Computed values

Al₆LuY (space group P6̄m2) was studied in DFT-PBEsol (remark: without LO-TO splitting), where its top optical phonon equals 329 cm⁻¹.
Pd₂K₄SO₅ (space group Cm) was studied in BLYP (remark: doubtful), where its hole mass (harmonic mean over directions) equals 1.952 m_e.